crystal; theory; remark; E_ad at the lower side of the step edge (isolated-atom reference, negative = stable) [eV]
one Zr adatom at the A step of Hf(0001), the step with a square microfacet; RPBE; "the same calculation in r2SCAN+rVV10 missed its lab check on metal adatoms; the slab's magnetism may be an artefact"; -5.392